compound; space group; case; method; remark; result
clean Ru(0001); -; "surface Ru atom (bonded to 9 Ru, and to Zn of the adsorbate; level with the adsorbate-free surface's top heavy atom; one of 3 alike) beside reacted ZnMe2 (split into CH3Zn (on Ru) and CH3 (on Ru)), coverage 0.99 per nm²"; RPBE ΔSCF on r2SCAN+rVV10 geometries; "its lab check passed, but had no case like this; other products may be lower"; "Ru 3d5/2 binding energy (referenced to the Fermi level, calibrated to one measured line) 279.63 eV; Ru 3d5/2 core-level shift with respect to the substrate line -0.36 eV"
HfSiO4; I41/amd; vacancy of Si, charge -2, spin 1, about C2 symmetry, nucleus: O with 2 Hf at 2.05 to 2.13 Å and 1 O at 2.22 Å, with the most spin, mean of 2 alike; DFT-HSE06; this charge is never the stable one; "¹⁷O isotropic hyperfine coupling constant -32.7 MHz; anisotropic ¹⁷O hyperfine coupling constant b (A∥ = a + 2b) -65.1 MHz; ¹⁷O quadrupole coupling constant -14.7 MHz; asymmetry parameter η 0.26; spin-up minus spin-down electron count in the atom's Voronoi cell 0.869 electrons; Ns↑ − Ns↓ in the atom's PAW sphere 0.015 electrons"
gaseous MoF5(NHMe); -; -; PBE0-D3(BJ); -; "μ 5.08 D; highest occupied molecular orbital (HOMO) energy -8.88 eV; calculated H-L gap 4.47 eV; zero point energy 175.4 kJ/mol; molar entropy under standard conditions of pressure, 298 K 412 J/(mol K); calculated harmonic wavenumber of the strongest IR absorption band 707 1/cm"
4H-SiC; P6_3mc; Mn on the C site, 4H, C(k) site, charge state +2, 3 unpaired electrons, off-center Mn resembling an interstitial-vacancy pair, free-carrier scattering neglected, defect concentration 1×10²⁰ cm⁻³, directionally averaged; HSE06 (partly with r2SCAN force constants) + T-matrix and Boltzmann transport; "the same calculation in r2SCAN missed its lab check on dopants that give free carriers; the defect's scattering is probably a little low; leaves out scattering by the defect's spin or reorientation; from a small supercell, whose images affect the defect strongly"; "relative reduction in κph (300 K) 68 %; increase in thermal resistivity at 300 K 4.5 m K/kW"
gas-phase oxidative addition of Si2H6 to Co(CH2CHCH2)(CO)2 to form Co(CH2CHCH2)(SiH3)2(CO)2; -; -; ωB97X-D3(BJ); the bond is only partly broken in the product; "ΔS_rxn at 298 K and 1 bar -184.9 J/(mol K); ZPE correction to ΔH_rxn 14.5 kJ/mol"
fluorinated anatase TiO2(001), with 4.7 terminal F per nm²; -; etch step HBr(g) → Br (on 1 Ti) + H (on 1 O) (HBr splitting its H-Br bond, starting over Ti and O), 1.28 nm² cell; HSE06-D3(BJ)//r2SCAN+rVV10; "not checked against measurements; a higher saddle may lie on the way; the saddle covers only a later part of the step"; "barrier height measured from the adsorbed state 0.38 eV; transition-state energy vs. reactants at infinite separation 0.01 eV; overall barrier (largest rise from any state to a later one) 0.38 eV"
amorphous SiO2 with 4.1 OH per nm²; -; "reaction O-[C4H12NSi]* + WF6 → O-WF5* + [C4H12NSi]F at a full inhibitor layer of bis(dimethylamino)dimethylsilane (bound by SiMe2(NMe2)2 + H* → SiC4H12N* + C2H7N; 2.1 per nm²), less one molecule per cell,, 1.45 nm² cell"; optB88-vdW//r2SCAN+rVV10; "not checked against measurements; one patch of a glass that a learned potential made; the reference layer relaxed to a lower form; the slab has a lower form"; "ETS − E(separated reactants) 1.55 eV; barrier height measured from the adsorbed state 2.13 eV; final-state energy with products adsorbed, relative to reactants at infinite separation 0.15 eV; ΔE_rxn (separated reactants → separated products) 0.14 eV"
the gas-phase dissociative ionization e⁻ + GeCl2(OH)2 → GeCl2(OH)⁺ + OH + 2 e⁻; -; -; r2SCAN-D4//ωB97X-D3(BJ); not checked against measurements; thermochemical threshold at 0 K 12.40 eV
bcc Mo(110) / 1 atomic plane of hcp Ru(0001) / bcc Mo(110) junction; -; listed from the bottom up, matched at 14:15:14 surface cells, strained by up to 1.8%, each crystal's close-packed rows turned from the last one's by 11° then 11°; DFT-r2SCAN; "an idealized interface; a layer is distorted or partly rebuilt"; "interplanar spacing across the interface between Ru and the upper Mo 2.19 Å; smallest Ru–Mo nearest-neighbour separation across the upper Ru/Mo interface 2.47 Å"
bare Mo(110); -; ordered monolayer of the carboxylic acid C11H5F17O2 (R-COOH → RCOO* + ½ H2, R = 1H,1H,2H,2H-perfluorodecyl), 2.38 molecules per nm², 1 per cell; rev-vdW-DF2; a carboxylate has bent over, and binds through its carbon too; "number of gauche defects in the chains 0 per cell; average number of bonds formed with the substrate 6 per molecule; average length of the bonds between the molecule's oxygen and surface molybdenum 2.17 Å; average length of the bonds between the molecule's carbon and surface molybdenum 2.49 Å"
polar orthorhombic (Pca21) ZrO2 with Sc on 6.25% of the cation sites and compensating vacancies on 1.56% of the O sites; -; (001) film at +3% biaxial strain, one quasi-random Zr30Sc2O63 cell; r2SCAN+rVV10; -; "mean BEC of Sc 3.94 e; mean BEC of Zr 5.34 e; mean BEC of O -2.67 e"
clean (100)-oriented TiN surface; -; "reaction [C4H9N]H* + Ru(EtCp)2 → [C4H9N]Ru(EtCp)* + EtCpH (Ru(EtCp)2 = bis(ethylcyclopentadienyl)ruthenium) at a full inhibitor layer of butylamine (bound by BuNH2 → C4H10N* + ½ H2; 5.6 per nm²), 1.78 nm² cell, gas at 10 Pa"; transition-state theory on r2SCAN+rVV10; "not checked against measurements; a structure isn't fully relaxed; from a constrained structure, not a true saddle; its electronic state is in doubt; the final products' energy is unknown; with estimated vibrations"; "log10 of the net turnover frequency in s⁻¹ at 150 °C, neglecting competing reactions -80.7; log10 of the net turnover frequency in s⁻¹ at 250 °C, neglecting competing reactions -65.5; log10 of the net turnover frequency in s⁻¹ at 350 °C, neglecting competing reactions -55.1"